First-principles data

Calculations on substitutional carbon on the oxygen site next to substitutional tantalum on the hafnium site in HZO in Pc (polar orthorhombic phase, Hf and Zr in alternate (001) planes, charge 0, spin 1/2, on the O site with 2 Hf and 1 Zr at a mean 2.11 Å, about C1 symmetry, nucleus: O with 2 Zr at 2.03 to 2.15 Å and 1 Hf at 2.12 Å, 2.91 Å from the atom with the most spin) with HSE06 hybrid DFT (remark: this charge is never the stable one) yield an a_iso(¹⁷O) of -9.23 MHz, a ¹⁷O anisotropic hfi parameter (A∥ − a)/2 of -3.19 MHz, a ¹⁷O NQCC of 1.60 MHz, an asymmetry parameter η of 0.83, a spin-up minus spin-down electron count in the atom's Voronoi cell of 0.020 electrons and a l = 0 projected spin population in the atom's PAW sphere of 0.001 electrons.
With r2SCAN meta-GGA, we obtain for Mn at the Ru(0001)/N-terminated wurtzite AlN(000-1) coincidence interface (1 solute per 0.76 nm², 4:3 surface unit cell match, twist angle 30°, AlN strain 0.5% and 0.5%) (remark: this method missed its lab check; an idealized interface, with no sites tried inside the AlN) a solute-induced change in the work of separation per solute atom in the Rice-Wang model, solute on the Ru side after fracture (negative = embrittling) of 0.05 eV and a ΔW_sep (solute on the Ru fracture surface) of 0.01 J m⁻².
Calculations on cobalt diffusing interstitially in iridium monosilicide in Pnma (lattice parameters b < a < c) with r2SCAN meta-GGA yield a Bader charge on Co in the most stable configuration of -0.60 e, a Co magnetic moment in the lowest-energy configuration of 0.77 Bohr magnetons, a relaxation volume Ω_rel of the lowest-energy state of 9.8 Å^3, a minimum Co-Si distance in the ground state of 2.16 Å and a minimum Co-Ir distance in the ground state of 2.54 Å.
With r²SCAN+rVV10, we obtain for an O atom (bonded to H and C, and to Hf of the surface; donating an H bond to O) of intact adsorbed CF3COOH on bare monoclinic-phase HfO2 (-111) substrate (areal coverage of 0.76 per square nanometer) (remark: at best metastable, as a reacted form is lower; a bond of the surface opens) a d(O–H) of 1.00 Å, a d(O–C) of 1.47 Å, an O(adsorbate)-Hf(surface) bond distance of 2.24 Å, a d(H···O) of the donated H-bond of 1.81 Å and a height above the topmost non-hydrogen atom of the adsorbate-free surface of 0.7 Å.
With DD-RSH-CAM, we obtain for Ga on Mg's site in MgZn3Se4 in P-43m (an ordered alloy) a nearest-neighbour distance dNN of Ga (neighbour: Se), charge -1 of 2.60 Å and a gallium displacement from the lattice site in the -1 charge state of 1.59 Å.
With rev-vdW-DF2, we obtain for OOH on iridium(111) with a Me-amd precoverage of 2.5 per nm² (1.61 nm² cell, Me-amd: N,N'-dimethylacetamidinate) (remark: an adsorbed state may be short-lived) a shortest O–Ir bond length between adsorbate and surface of 1.99 Å, an oxygen–oxygen bond length in the adsorbate of 1.47 Å and an O-H bond length of the adsorbed species of 1.00 Å.
Calculations on the reaction HCOOH* → HCO* + OH* on Rh(211) precovered with 2.8 CH2CHCH2 per nm² (1.07 nm² cell) with harmonic transition-state theory on RPBE//rev-vdW-DF2 (remark: the layer rearranges into a higher form than its reference, and a lower one may exist; the reactant is unbound in this method, so this means little) yield a 200 °C forward rate constant, log10(k/s⁻¹) of 3.8, a 300 °C forward rate constant, log10(k/s⁻¹) of 5.3 and a 400 °C forward rate constant, log10(k/s⁻¹) of 6.3.
With r2SCAN meta-GGA, we obtain for an O atom (bonded to 2 Ga and 1 Zn; 2.74 Å from the defect) at interstitial H (charge +1; as a hydroxyl; nearest metals Zn at 2.4 Å, Zn at 2.6 Å, Ga at 2.6 Å, In at 2.8 Å and Ga at 2.8 Å) in amorphous In-Ga-Zn oxide (In:Ga:Zn = 1:1:2) (remark: not checked against measurements; a learned potential made the glass; without the cell's charged background, about 0.2 eV higher per unit of positive charge; with the core hole its sign may differ) a ΔEB(O 1s, initial state) with respect to the pristine-film O average of 0.32 eV and an initial-state oxygen 1s core-electron binding energy minus that of the same atom without the defect of 0.27 eV.
Calculations on an O atom (bonded to 3 In and 1 Ga; 2.68 Å from the defect) at interstitial H (charge -1; as H on metal; nearest metals Ga at 1.5 Å, In at 2.2 Å, Ga at 2.7 Å, Ga at 3.1 Å and Ga at 3.2 Å) in amorphous In-Ga mixed oxide with a molar In-to-Ga ratio of 1:5 with HSE06 on r²SCAN geometries (remark: such values missed their lab check; a learned potential made the glass; usually not the lowest form at this charge) yield a NQCC C_Q for ¹⁷O of 3.07 MHz.
Calculations on an O atom (bonded to 1 In, 1 Ga and 1 Zn; to 2 In, 1 Ga and 1 Zn without the defect; 3.50 Å from the defect) at interstitial H (charge -1; as a hydroxyl; nearest metals Zn at 2.5 Å, Zn at 2.8 Å, In at 2.8 Å, In at 2.8 Å and Zn at 2.8 Å) in amorphous InGaZnO_x (In/Ga/Zn molar ratio 5/1/3) with r2SCAN meta-GGA (remark: such values missed their lab check; a learned potential made the glass; it may ionize in a larger cell; metals trap two of the electrons, and in HSE06 such forms are almost never as stable as charge +1; includes a lasting rearrangement of the glass) yield a NQCC C_Q for ¹⁷O of 3.01 MHz and an electric field gradient asymmetry parameter of 0.68.
Calculations on the ligand transfer Cl* + SiI(CH3)3 → I* + SiCl(CH3)3, which hands I to a top Ni atom (originally bonded to 5 Cl) on NiCl2(10-14) (surface unit cell of 1.44 nm²) with r²SCAN+rVV10 yield an I-Ni separation at the saddle point (bond formed in the reaction) of 2.62 Å, a Si-Cl separation at the saddle point (bond formed in the reaction) of 2.55 Å, a silicon-iodine distance in the transition-state geometry, for the bond that breaks of 3.14 Å, a chlorine-nickel distance in the transition-state geometry, for the bond that breaks of 2.44 Å and a lower bound for the TS imaginary mode (magnitude) of 109 1/cm.
Calculations on In2O3 (Ia-3) doped with phosphorus to 9.5×10²⁰ cm⁻³ (3.12% of the indium sites) (uncharged dopants in a regular array, each next to 6 oxygen atoms, r2SCAN lattice as before doping, point symmetry 2 at the dopant, SOC ignored) with HSE06 on r²SCAN geometries (remark: not checked against measurements) yield a ΔEV on doping (host-core aligned) of -0.072 eV, a spectral weight retained by the valence band edge of 79 %, a P-projected weight of the valence-band edge of 0.0 %, a dopant-induced CB edge shift (host-core reference) of -0.326 eV, a remaining spectral weight at the bottom of the conduction band of 91 % and a P contribution to the conduction band minimum of 0.7 %.
With r2SCAN meta-GGA, we obtain for substitutional Co solute on the Hf site at the (0001) deformation fault (I2) in hafnium in P63/mmc a dNN(Co), site closest to fault plane of 3.104 Å, a nearest-neighbor distance of Co far from the fault of 2.721 Å and a relaxation volume far from the fault of -9.1 Å^3.
Calculations on a Si dangling bond (backed by two C and one N) with added NH2 near the interface of nitrided SiO2 on 4H-SiC(11-20) (0.7 Å on the 4H-SiC side of interface 2) with HISS (remark: one site in one model; shallow levels aren't counted; a lower structure may be missing; its depth differs with its charge) yield an equilibrium defect charge for any Fermi-level position in the band gap of 4H-SiC of 0.00 e.
With r²SCAN+rVV10, we obtain for a nickel interstitial defect in magnesium zinc selenide MgZnSe2 in P-4m2 (ordered alloy) a Bader charge of the Ni atom in charge state +2 of 0.67 e, a Bader charge of the Ni atom in charge state +1 of 0.32 e and a Bader charge of the Ni atom in charge state 0 of 0.01 e.
Calculations on the etch step (*C)3Si• + XeF2(g) → (*C)3SiF + XeF(g) (the dangling bond taking F from XeF2) on 4H-SiC(0001) with a single hydrogen atom chemisorbed on each first-layer Si atom (0.98 nm² supercell) with r²SCAN+rVV10 (remark: on the hexagonally stacked one of this polytype's two terraces) yield a change in supercell dipole along the outward surface normal, from the pre-reaction surface to the post-reaction surface free of gaseous products of -0.10 e Å.
Calculations on the reaction Zr* + en(g) → Zr(en)* (en = ethylenediamine) at the added Zr atom (originally bonded to 6 F) on β-ZrF4(100) with one added ZrF4 unit (1.54 nm² cell) with RPBE//r²SCAN+rVV10 (remark: not checked against measurements) yield a ΔE_rxn for the ligand-uptake step of -1.58 eV.
With rev-vdW-DF2, we obtain for the band of the S-H stretch of weakly hydrogen-bonded SH2 bonded to Zn (the lower in wavenumber of 2 such; one mode per cell) at the reacting site after the step S-H* + MoO2Cl2 → S-MoO2Cl* + HCl on mixed adlayer of H2S, SH and H on sphalerite-structure ZnS(110), formed by adsorbing one molecule per top-layer Zn and dissociating a third of the molecules (1.2 nm² supercell) (remark: not checked against measurements; the product may have lower forms) an absolute IR intensity A per cell (E-field perpendicular to the surface) of 19 km/mol.
With HSE06 hybrid DFT, we obtain for an O-vacancy defect with NH added, near the a-HfO2/a-InGa3Zn2O8 heterointerface (in the amorphous InGa3Zn2O8, 0.7 Å away from interface 1) (remark: one site in one model; a nearby site is lower; a lower state of another sort isn't counted; a lower structure may be missing; the passivant doesn't stay bonded at the defect; the defect moves or rebonds away from this site; includes a wider rearrangement of the stack; not checked against measurements) a binding energy EB relative to the NH radical in vacuum (electron chemical potential at the VBM of amorphous InGa3Zn2O8, positive means bound) of 11.93 eV and an energy gained on binding a free NH radical with the Fermi energy at midgap in amorphous InGa3Zn2O8 of 6.21 eV.
Calculations on interfacial Cl replacing Si in the CSL-matched interface of Ru(0001) with B20 CoSi(001) (one solute per 0.96 nm² of interface, lattice-matched at 5:15 surface cells with a 11.6° twist, mismatch strain of 2.5% and -1.4% taken up by Ru) with RPBE (remark: the same calculation in r2SCAN missed its lab check; an idealized interface, with no sites tried inside the Ru; the interface was relaxed in a higher electronic state; the host has moments that may be an artifact; the conductor would break within itself first) yield a free-surface minus interface segregation energy per solute atom (Rice-Wang, negative = embrittling), with the solute on the CoSi fracture surface of -3.42 eV.
Calculations on an O atom (bonded to 2 In and 2 Ga at 1.91 to 2.26 Å) in amorphous In-Ga mixed oxide with a molar In-to-Ga ratio of 2:1 (melt-quench model no. 7, without defects) with LAK on r²SCAN geometries (remark: such values missed their lab check; a learned potential made the glass) yield a NQCC C_Q for ¹⁷O of -1.42 MHz.
Calculations on tetragonal (P42/nmc) HfO2 co-doped with 6.25 at.% Sc and 6.25 at.% P (cation basis) (zero external stress, random alloy modelled by one Hf28Sc2P2O64 SQS) with r²SCAN+rVV10 (remark: not checked against measurements; the tetragonal cell is distorted, and is tetragonal only on average; the cell is held, and may deform if free) yield a mean optical dielectric constant of 4.60.
Calculations on interstitial Cr in orthorhombic Sb2Se3 in Pnma (in the growth that favours it most, with chemical potentials relative to the elements of -1.51 eV for Cr) with r²SCAN+rVV10 with HSE06 band edges (remark: a lower state may be missing; not checked against measurements) yield a defect formation energy at the valence band maximum (q = -3) of 5.58 eV, a defect formation energy at the valence band maximum (q = -4) of 7.09 eV and a formation energy for EF in the middle of the band gap of 1.27 eV.
Calculations on one H atom on free-standing graphene with a divacancy with r²SCAN+rVV10 (remark: r2SCAN+rVV10 missed the one such barrier measured; only between two bound sites, not for getting free; leaving the opening costs more) yield a penetration barrier relative to the lowest-energy binding site of 0.41 eV.